Calculations on ramsdellite-type titania with DFT-r2SCAN yield a 11 component of the elastic stiffness tensor in Voigt notation of 116 GPa, a 12 component of the elastic stiffness tensor in Voigt notation of 31.3 GPa, a 13 component of the elastic stiffness tensor in Voigt notation of 60.5 GPa, a 22 component of the elastic stiffness tensor in Voigt notation of 375 GPa, a 23 component of the elastic stiffness tensor in Voigt notation of 44.4 GPa and a 33 component of the elastic stiffness tensor in Voigt notation of 113 GPa.
Calculations on bismuth octaborate (Bi₂B₈O₁₅) in P1̄, #2 with DFT-r2SCAN yield a 11 component of the elastic stiffness tensor in Voigt notation of 136 GPa, a 12 component of the elastic stiffness tensor in Voigt notation of 32.1 GPa, a 13 component of the elastic stiffness tensor in Voigt notation of 7.2 GPa, a 22 component of the elastic stiffness tensor in Voigt notation of 147 GPa, a 23 component of the elastic stiffness tensor in Voigt notation of -1.2 GPa and a 33 component of the elastic stiffness tensor in Voigt notation of 50.8 GPa.
With DFT-r2SCAN, we obtain for YCu₂Zn₂ in I4/mmm, #139 a 11 component of the elastic stiffness tensor in Voigt notation of 122 GPa, a 12 component of the elastic stiffness tensor in Voigt notation of 72.5 GPa, a 13 component of the elastic stiffness tensor in Voigt notation of 90.1 GPa, a 33 component of the elastic stiffness tensor in Voigt notation of 128 GPa, a 44 component of the elastic stiffness tensor in Voigt notation of 39.3 GPa and a 66 component of the elastic stiffness tensor in Voigt notation of 38.7 GPa.
With r2SCAN+rVV10, we obtain for calcium monocarboaluminate (Ca₄Al₂(CO₃)(OH)₁₂·5H₂O) a 44 component of the elastic stiffness tensor in Voigt notation of 22.5 GPa, a 55 component of the elastic stiffness tensor in Voigt notation of 28.4 GPa, a 66 component of the elastic stiffness tensor in Voigt notation of 20.1 GPa, a 14 component of the elastic stiffness tensor in Voigt notation of -9.3 GPa, a 15 component of the elastic stiffness tensor in Voigt notation of 7.3 GPa and a 16 component of the elastic stiffness tensor in Voigt notation of 1.5 GPa.
With r2SCAN+U, we obtain for Cu₂FeAsO₆ in P1, #1 a 44 component of the elastic stiffness tensor in Voigt notation of 50.8 GPa, a 55 component of the elastic stiffness tensor in Voigt notation of 67.8 GPa, a 66 component of the elastic stiffness tensor in Voigt notation of 65.1 GPa, a 14 component of the elastic stiffness tensor in Voigt notation of 24.6 GPa, a 15 component of the elastic stiffness tensor in Voigt notation of 10.3 GPa and a 16 component of the elastic stiffness tensor in Voigt notation of -4.7 GPa.
Calculations on ScAl in P4/mmm, #123 with DFT-r2SCAN yield a 11 component of the elastic stiffness tensor in Voigt notation of 120 GPa, a 12 component of the elastic stiffness tensor in Voigt notation of 52.7 GPa, a 13 component of the elastic stiffness tensor in Voigt notation of 70.2 GPa, a 33 component of the elastic stiffness tensor in Voigt notation of 107 GPa, a 44 component of the elastic stiffness tensor in Voigt notation of 87.3 GPa and a 66 component of the elastic stiffness tensor in Voigt notation of 70.0 GPa.
With DFT-r2SCAN, we obtain for Sr₆GaSi₂ in Immm, #71 a 44 component of the elastic stiffness tensor in Voigt notation of 16.2 GPa, a 55 component of the elastic stiffness tensor in Voigt notation of 13.7 GPa and a 66 component of the elastic stiffness tensor in Voigt notation of 19.9 GPa.
Calculations on FeAl₅ in Pmma, #51 with DFT-r2SCAN yield a 44 component of the elastic stiffness tensor in Voigt notation of 37.6 GPa, a 55 component of the elastic stiffness tensor in Voigt notation of 65.8 GPa and a 66 component of the elastic stiffness tensor in Voigt notation of 95.4 GPa.
With r2SCAN+U, we obtain for YMnGaO₅ in Pbam, #55 a 44 component of the elastic stiffness tensor in Voigt notation of 76.6 GPa, a 55 component of the elastic stiffness tensor in Voigt notation of 95.8 GPa and a 66 component of the elastic stiffness tensor in Voigt notation of 93.8 GPa.
Calculations on Sc₄Pt₃ in R3̄m, #166 with DFT-r2SCAN yield a 11 component of the elastic stiffness tensor in Voigt notation of 186 GPa, a 12 component of the elastic stiffness tensor in Voigt notation of 96.7 GPa, a 13 component of the elastic stiffness tensor in Voigt notation of 89.1 GPa, a 33 component of the elastic stiffness tensor in Voigt notation of 177 GPa, a 44 component of the elastic stiffness tensor in Voigt notation of 59.2 GPa and a 14 component of the elastic stiffness tensor in Voigt notation of 7.1 GPa.
With r2SCAN+U, we obtain for K2NiWO2(PO4)2 in P41212 a 11 component of the elastic stiffness tensor in Voigt notation of 130 GPa, a 12 component of the elastic stiffness tensor in Voigt notation of 56.8 GPa, a 13 component of the elastic stiffness tensor in Voigt notation of 50.9 GPa, a 33 component of the elastic stiffness tensor in Voigt notation of 152 GPa, a 44 component of the elastic stiffness tensor in Voigt notation of 50.9 GPa and a 66 component of the elastic stiffness tensor in Voigt notation of 53.5 GPa.
Calculations on CrPd₄ in I4/m, #87 with DFT-r2SCAN yield a 11 component of the elastic stiffness tensor in Voigt notation of 239 GPa, a 12 component of the elastic stiffness tensor in Voigt notation of 124 GPa, a 13 component of the elastic stiffness tensor in Voigt notation of 150 GPa, a 33 component of the elastic stiffness tensor in Voigt notation of 216 GPa, a 44 component of the elastic stiffness tensor in Voigt notation of 86.7 GPa and a 66 component of the elastic stiffness tensor in Voigt notation of 63.5 GPa.
With DFT-r2SCAN, we obtain for ThOs2B2 in Fddd a 44 component of the elastic stiffness tensor in Voigt notation of 43.6 GPa, a 55 component of the elastic stiffness tensor in Voigt notation of 93.3 GPa and a 66 component of the elastic stiffness tensor in Voigt notation of 42.2 GPa.
Calculations on Y₅Zn in C2/m, #12 with DFT-r2SCAN yield a 46 component of the elastic stiffness tensor in Voigt notation of -4.1 GPa.
Calculations on SrCa₂Zn₂ in Cmmm, #65 with DFT-r2SCAN yield a 44 component of the elastic stiffness tensor in Voigt notation of 16.7 GPa, a 55 component of the elastic stiffness tensor in Voigt notation of 22.3 GPa and a 66 component of the elastic stiffness tensor in Voigt notation of 17.6 GPa.
With r2SCAN+rVV10, we obtain for ordered SrSe₀.₅S₀.₅ in P4/mmm, #123 a 11 component of the elastic stiffness tensor in Voigt notation of 92.1 GPa, a 12 component of the elastic stiffness tensor in Voigt notation of 42.0 GPa, a 13 component of the elastic stiffness tensor in Voigt notation of 16.4 GPa, a 33 component of the elastic stiffness tensor in Voigt notation of 118 GPa, a 44 component of the elastic stiffness tensor in Voigt notation of 24.9 GPa and a 66 component of the elastic stiffness tensor in Voigt notation of 50.7 GPa.
With r2SCAN+U, we obtain for cobalt(II) orthosilicate (Co₂SiO₄) in Pnma, #62 a 44 component of the elastic stiffness tensor in Voigt notation of 59.5 GPa, a 55 component of the elastic stiffness tensor in Voigt notation of 65.9 GPa and a 66 component of the elastic stiffness tensor in Voigt notation of 48.3 GPa.
Calculations on Nb4MoFe in P4/mmm with DFT-r2SCAN yield a 11 component of the elastic stiffness tensor in Voigt notation of 312 GPa, a 12 component of the elastic stiffness tensor in Voigt notation of 132 GPa, a 13 component of the elastic stiffness tensor in Voigt notation of 134 GPa, a 33 component of the elastic stiffness tensor in Voigt notation of 281 GPa, a 44 component of the elastic stiffness tensor in Voigt notation of 53.8 GPa and a 66 component of the elastic stiffness tensor in Voigt notation of 50.3 GPa.
With DFT-r2SCAN, we obtain for manganese iodate (Mn(IO₃)₂) in P2₁, #4 a 11 component of the elastic stiffness tensor in Voigt notation of 87.7 GPa, a 12 component of the elastic stiffness tensor in Voigt notation of 21.1 GPa, a 13 component of the elastic stiffness tensor in Voigt notation of 27.8 GPa, a 22 component of the elastic stiffness tensor in Voigt notation of 23.3 GPa, a 23 component of the elastic stiffness tensor in Voigt notation of 27.3 GPa and a 33 component of the elastic stiffness tensor in Voigt notation of 92.6 GPa.
Calculations on PrMgRh in Pnma, #62 with DFT-r2SCAN yield a 11 component of the elastic stiffness tensor in Voigt notation of 117 GPa, a 12 component of the elastic stiffness tensor in Voigt notation of 65.7 GPa, a 13 component of the elastic stiffness tensor in Voigt notation of 47.9 GPa, a 22 component of the elastic stiffness tensor in Voigt notation of 105 GPa, a 23 component of the elastic stiffness tensor in Voigt notation of 68.1 GPa and a 33 component of the elastic stiffness tensor in Voigt notation of 109 GPa.
With r2SCAN+U, we obtain for Mn₄SnH₂Si₄B₂O₁₈ in P1̄, #2 a 44 component of the elastic stiffness tensor in Voigt notation of 45.8 GPa, a 55 component of the elastic stiffness tensor in Voigt notation of 52.9 GPa, a 66 component of the elastic stiffness tensor in Voigt notation of 40.2 GPa, a 14 component of the elastic stiffness tensor in Voigt notation of -3.2 GPa, a 15 component of the elastic stiffness tensor in Voigt notation of 5.4 GPa and a 16 component of the elastic stiffness tensor in Voigt notation of 1.8 GPa.
With DFT-r2SCAN, we obtain for HfPd6Cu in P4/mmm a 11 component of the elastic stiffness tensor in Voigt notation of 280 GPa, a 12 component of the elastic stiffness tensor in Voigt notation of 104 GPa, a 13 component of the elastic stiffness tensor in Voigt notation of 164 GPa, a 33 component of the elastic stiffness tensor in Voigt notation of 223 GPa, a 44 component of the elastic stiffness tensor in Voigt notation of 95.0 GPa and a 66 component of the elastic stiffness tensor in Voigt notation of 23.7 GPa.
With DFT-r2SCAN, we obtain for CaPdAs2 in Cmcm a 44 component of the elastic stiffness tensor in Voigt notation of 1.4 GPa, a 55 component of the elastic stiffness tensor in Voigt notation of 74.9 GPa and a 66 component of the elastic stiffness tensor in Voigt notation of 9.5 GPa.
Calculations on Sc₂RhCuIn₄ in Amm2, #38 with DFT-r2SCAN yield a 11 component of the elastic stiffness tensor in Voigt notation of 123 GPa, a 12 component of the elastic stiffness tensor in Voigt notation of 98.2 GPa, a 13 component of the elastic stiffness tensor in Voigt notation of 70.5 GPa, a 22 component of the elastic stiffness tensor in Voigt notation of 131 GPa, a 23 component of the elastic stiffness tensor in Voigt notation of 61.7 GPa and a 33 component of the elastic stiffness tensor in Voigt notation of 156 GPa.